First-principles data

At the DFT-PBEsol level, Se_S (site 2 of 3) in a sheet of ordered WS1.5Te0.5 (8.33% Se substitution) (remark: doubtful) shows an E_vac − E_CBM of 4.3 eV.

According to r²SCAN+SOC, a (1 1 0) slab of TiNb2Mo [Fm-3m, no. 225] (film thickness 11.3 Å) has a vacuum work function of 4.5 eV.

According to LDA (VWN), UAl3 [Pm-3m, no. 221] (remark: not the ground state) has a magnetization M of 0.5 μB/atom.

At the rev-vdW-DF2 level, a 2D sheet of AsO2 [Pnma, no. 62] (1L nanosheet) shows an E_vac − E_CBM of 5.5 eV.

According to DFT-r2SCAN, a (1 0 0) slab of GaO [Immm, no. 71] (film thickness 9.8 Å) has a surface energy of 1.1 J m⁻².

At the PBEsol+DMFT level, A15 Mo3Ir shows a highest long-lived on-site d-electron moment in the paramagnetic (PM) phase of 0.132 μB, a largest unscreened (instantaneous) d-shell local moment of 1.771 μB and a quasiparticle mass enhancement factor m*/m_b of 1.116.

According to PET-OMat-S (machine-learned potential), In5Ga3NAs7 [R3] has a volume per atom of 23 A^3/atom.

At the DFT-PBEsol level, Ti3Fe4Ga [P4/mmm, no. 123] shows a volume per atom of 12 A^3/atom.

According to OFR2, Y4Au3Al [Pmm2, no. 25] has a density of electronic states g(E) within roughly 0.4 eV on either side of the Fermi level of 0.833 states/eV per atom.

According to DFT-r2SCAN, Lu5ScIrO12 [P1, no. 1] has an E_f of -3.2 eV/atom.

At the vdW-DF-C09 level, the (10-11) surface of Ir4Rh [R-3m] (7.0 Å film) shows a vacuum work function of 5.0 eV.

At the MACE-MPA-0 (machine-learned potential) level, Mn3Fe2Co [Cmm2, no. 35] shows a lowest zone-centre optic mode frequency (negative when imaginary) of 21.83 1/cm.

According to LDA (VWN), Ta3RhPt2 [P4/mmm] has a density of electronic states g(E) within roughly 0.4 eV on either side of the Fermi level of 0.659 states/eV per atom.

At the r²SCAN+rVV10 level, a (0 0 1) slab of RhIn4 [P4/mmm, no. 123] (film thickness 12.0 Å) shows a calculated band gap of 0.0 eV.

At the DFT-r2SCAN level, a (1 0 0) slab of RuCoNi [I4mm, no. 107] (film thickness 10.2 Å) shows a vacuum work function of 4.5 eV.

According to PBEsol+DMFT, Cr_W in WAs2 [C2/m, no. 12] (1 in every 12 substituted) has a highest long-lived on-site d-electron moment in the paramagnetic (PM) phase of 1.986 μB and a largest unscreened (instantaneous) d-shell local moment of 2.682 μB.